orthorhombic intermetallic La$_{12}$Ni$_5$Bi (Immm, No. 71)
functional: DFT-r2SCAN
N(E$_F$) including spin-orbit coupling: 0.91 per eV per atom

triclinic intermetallic V$_2$W$_4$Mo (P1, No. 1)
functional: DFT-r2SCAN
N(E$_F$) including spin-orbit coupling: 0.45 per eV per atom